Simulation summary

When arsenic sulfoiodide (P2₁/c) is calculated with DFT-HSE06, the calculated smallest direct band-gap energy Eg,dir is 2.73 eV. We ran DFT-HSE06 on Cl₄OSi₄ (P2/m) and found that its calculated smallest direct band-gap energy Eg,dir is 2.37 eV. When thallium iodide (P6₃/mmc) is calculated with DFT-HSE06, the calculated smallest direct band-gap energy Eg,dir is 2.39 eV. Experiment gives TlI (Cmcm) a band gap of 2.8 eV. When LiSc(CN2)2 (C2/m) is calculated with DFT-HSE06, the calculated smallest direct band-gap energy Eg,dir is 4.12 eV.